DFT results

r²SCAN+rVV10 with HSE06 band edges gives a Mn dopant on a W site in 2H-WSe2 (P63/mmc, No. 194) (remark: a charge may not be stable; a further charge may be stable; this method missed its lab check) a lowest stable charge state of -2 e.
DD-RSH-CAM predicts that a Cr dopant on a W site in tungstenite (WS2) (P63/mmc, No. 194) (remark: a charge may not be stable; this method missed its lab check) has a lowest stable charge state of -2 e.
DFT-HSE06 predicts that interstitial Mg in Zn2SnO4 (P4122) (remark: a further charge may be stable; a lower state may be missing; this method missed its lab check) has a lowest stable charge state of 0.00 e.
DFT-HSE06 gives a Ga dopant on a Mo site in 2H-MoS2 (P63/mmc, No. 194) (remark: a lower state may be missing; not checked against measurements) a lowest stable charge state of -2 e.
DD-RSH-CAM gives a W dopant on a C site in 3C-SiC (remark: a further charge may be stable) a lowest stable charge state of 0.00 e.
r²SCAN with HSE06 band edges gives a B dopant on a N site in α-Si3N4 (P31c, No. 159) (at the 2a Wyckoff position with 3 Si nearest neighbours, average distance 1.73 Å) a lowest stable charge state of -2 e.
DFT-HSE06 gives interstitial Au in alpha-Al2O3 (R-3c) (remark: a lower state may be missing; the carriers may be the host's own; a further charge may be stable; this method missed its lab check) a lowest stable charge state of -1 e.
r²SCAN with HSE06 band edges predicts that a P interstitial defect in lead zirconium titanium oxide (Pb2ZrTiO6) (R3m, No. 160) (remark: a lower state may be missing; the guest may have taken a host atom's site) has a lowest stable charge state of -3 e.
r²SCAN+rVV10 with HSE06 band edges predicts that a B interstitial defect in 1T-HfS2 (remark: a lower state may be missing) has a lowest stable charge state of 0.00 e.
r²SCAN with HSE06 band edges predicts that interstitial Co in ZrO2 (Pca21) (remark: a lower state may be missing; a further charge may be stable) has a lowest stable charge state of -1 e.
DD-RSH-CAM gives a Cl interstitial defect in YAG (Y3Al5O12) (Ia-3d, No. 230) (remark: a lower state may be missing; a further charge may be stable; the guest may have taken a host atom's site; this method missed its lab check) a lowest stable charge state of -1 e.
r²SCAN+rVV10 with HSE06 band edges gives a Si dopant on a Zn site in zinc telluride (ZnTe) (remark: a charge may not be stable) a lowest stable charge state of -2 e.
r²SCAN with HSE06 band edges gives a Co dopant on an Al site in yttrium aluminum nitride (YAl3N4) (Cm, No. 8) (alloy with ordered site occupancy, 2a crystallographic site with 4 adjacent nitrogen atoms, 1.96 Å away on average) (remark: a charge may not be stable; this method missed its lab check) a lowest stable charge state of -2 e.
DD-RSH-CAM gives Pd on Ti's site in rutile TiO2 (P42/mnm) (remark: a further charge may be stable; a lower state may be missing) a lowest stable charge state of -4 e.
DD-RSH-CAM predicts that interstitial Si in 2H-MoSe2 (P63/mmc) (remark: a lower state may be missing; a charge may not be stable; this method missed its lab check) has a lowest stable charge state of -2 e.
DD-RSH-CAM gives a Nb dopant on a Sn site in alpha-SnO (remark: this method missed its lab check) a lowest stable charge state of 0.00 e.
r²SCAN+rVV10 with HSE06 band edges predicts that a Ta dopant on a Ge site in α-GeSe (remark: a charge may not be stable; a further charge may be stable) has a lowest stable charge state of -2 e.
DD-RSH-CAM predicts that a Si interstitial defect in aluminum nitride (AlN) (remark: a lower state may be missing; this method missed its lab check) has a lowest stable charge state of -2 e.
DFT-HSE06 predicts that a Pt dopant on an In site in indium phosphide (InP) (remark: a charge may not be stable) has a lowest stable charge state of -2 e.
r²SCAN+rVV10 with HSE06 band edges gives an O dopant on a Se site in cristobalite-like GeSe2 (I-42d, No. 122) (remark: a further charge may be stable; the carriers may be the host's own) a lowest stable charge state of -2 e.
DFT-HSE06 gives a Ti interstitial defect in alpha-CaF2 (remark: a lower state may be missing; a further charge may be stable; this method missed its lab check) a lowest stable charge state of 0.00 e.
r²SCAN with HSE06 band edges predicts that interstitial Ru in α-quartz GeO2 (P3121) (remark: a lower state may be missing; a further charge may be stable) has a lowest stable charge state of 0.00 e.
DD-RSH-CAM gives interstitial Si in InAl7N8 (Cm) (an ordered alloy) (remark: a lower state may be missing; this method missed its lab check) a lowest stable charge state of -2 e.
DD-RSH-CAM predicts that a Mg dopant on a Ge site in GeSi3 (P-4m2, No. 115) (atomically ordered alloy) (remark: a charge may not be stable; this method missed its lab check) has a lowest stable charge state of -2 e.
DD-RSH-CAM predicts that O on P's site in In4AsP3 (P-43m) (an ordered alloy) (remark: a charge may not be stable; this method missed its lab check) has a lowest stable charge state of -1 e.
DD-RSH-CAM gives a W interstitial defect in sinoite (Si2ON2) (remark: a lower state may be missing; a further charge may be stable; the carriers may be the host's own; a charge may not be stable; this method missed its lab check) a lowest stable charge state of -4 e.
DFT-HSE06 gives a Mo interstitial defect in monoclinic HfO2 (P21/c, No. 14) (remark: a lower state may be missing; a further charge may be stable; this method missed its lab check) a lowest stable charge state of 0.00 e.
DFT-HSE06 predicts that a Mn dopant on a Ge site in zinc-blende GeSi (remark: a charge may not be stable; this method missed its lab check) has a lowest stable charge state of -2 e.
r²SCAN with HSE06 band edges predicts that interstitial N in HfZrO4 (P-1) (an ordered alloy) (remark: a lower state may be missing; the guest may have taken a host atom's site; a further charge may be stable) has a lowest stable charge state of -3 e.
DFT-HSE06 predicts that a Cl interstitial defect in c-BN (remark: a lower state may be missing; a further charge may be stable; this method missed its lab check) has a lowest stable charge state of -1 e.
DFT-HSE06 gives a F interstitial defect in tetragonal PbTiO3 (remark: a lower state may be missing; this method missed its lab check) a lowest stable charge state of -1 e.
DFT-HSE06 predicts that interstitial F in bixbyite In2O3 (Ia-3) (remark: a lower state may be missing; a further charge may be stable; this method missed its lab check) has a lowest stable charge state of -1 e.